Computed values

[r²SCAN] KZrS2F (space group P21/m, No. 11): formation energy per atom = -2.39 eV/atom
[r²SCAN] lindgrenite (Cu3Mo2O8(OH)2): formation energy per atom = -1.44 eV/atom
[r²SCAN] Ca2CdIrO6 (space group R-3, No. 148): formation energy per atom = -1.91 eV/atom
[r²SCAN] CaAu8Zn4 (space group I4/mmm, No. 139): formation energy per atom = -0.36 eV/atom
[r²SCAN] Pd5Bi (space group Cmme): formation energy per atom = -0.18 eV/atom
[r2SCAN+U] Co3OF5 (space group P-1): formation energy per atom = -2.10 eV/atom
[r²SCAN] InSn2S4 (space group Cmmm): formation energy per atom = -0.53 eV/atom
[r²SCAN] Ag4Au2In3 (space group P-1, No. 2): formation energy per atom = -0.10 eV/atom
[r2SCAN+rVV10] C8H9N3 (space group P21/c, No. 14): formation energy per atom = -0.06 eV/atom
[r²SCAN] LaNiGa3 (space group I-4m2, No. 119): formation energy per atom = -0.59 eV/atom
[r2SCAN+U] CuMn(PO4)2 (space group P1, No. 1): formation energy per atom = -1.98 eV/atom
[r2SCAN+rVV10] Sr2ZnBiSb (space group Cmc21, No. 36): formation energy per atom = -0.92 eV/atom
[r2SCAN+rVV10] ScSeI (space group Pmmn, No. 59): formation energy per atom = -1.74 eV/atom
[r²SCAN] Ti3CS (space group Cmcm): formation energy per atom = -1.17 eV/atom
[r2SCAN+U] Sr2NiRhO5 (space group Cc): formation energy per atom = -1.96 eV/atom
[r²SCAN] Ca3PbH2 (space group Cmcm): formation energy per atom = -0.73 eV/atom
[r2SCAN+rVV10] RbMnP2Se7 (space group P1, No. 1): formation energy per atom = -0.49 eV/atom
[r²SCAN] Ca2Ni3PdSn4 (space group P-4m2, No. 115): formation energy per atom = -0.47 eV/atom
[r²SCAN] Pd3ScO6 (space group Cmmm, No. 65): formation energy per atom = -1.33 eV/atom
[r2SCAN+rVV10] Sr8BiSb5 (space group I-4, No. 82): formation energy per atom = -1.21 eV/atom
[r2SCAN+rVV10] KZn2TlSb2 (space group P-3m1, No. 164): formation energy per atom = -0.27 eV/atom
[r²SCAN] SrCl2F2 (space group C2/m, No. 12): formation energy per atom = -2.49 eV/atom
[r2SCAN+rVV10] Cs3AcSc2Te6 (space group C2/m, No. 12): formation energy per atom = -1.55 eV/atom
[r2SCAN+rVV10] FeTaTe2 (space group P21/c, No. 14): formation energy per atom = -0.27 eV/atom
[r²SCAN] CeCuAl (space group P-62m, No. 189): formation energy per atom = -0.36 eV/atom
[r2SCAN+rVV10] LaBr2F (space group P63/mmc): formation energy per atom = -3.06 eV/atom
[r²SCAN] Ba5Au5Zn2 (space group C2/m, No. 12): formation energy per atom = -0.65 eV/atom
[r²SCAN] Mg3Rh3Zn (space group Cmmm, No. 65): formation energy per atom = -0.43 eV/atom
[r²SCAN] Ca2InRh3O8 (space group R3m, No. 160): formation energy per atom = -1.70 eV/atom
[r²SCAN] Ag4Bi3InS8 (space group R-3m, No. 166): formation energy per atom = -0.36 eV/atom
[r2SCAN+rVV10] C16H11BrN2O3 (space group P-1, No. 2): formation energy per atom = -0.04 eV/atom
[r²SCAN] CaPb2PtO6 (space group Cmmm, No. 65): formation energy per atom = -1.42 eV/atom